formula  theory  remark  energy relative to an adatom on the pristine sheet at its deepest site [eV]  energy difference between the penetration transition state and an adatom on the pristine sheet, positive if the transition state is higher [eV]
one Li atom on free-standing graphene with a single C vacancy, at 2% biaxial tension  rev-vdW-DF2 on r²SCAN+rVV10 geometries  the same calculation in r2SCAN+rVV10 missed its lab check  -1.43  0.95